First-principles data

HSE06 hybrid DFT predicts that Ga2LiKCs4F12 (R-3m) has a calculated minimum direct energy gap of 8.69 eV. r²SCAN+rVV10 predicts that TaAlMg2O6 (R3) has a calculated minimum direct energy gap of 5.07 eV.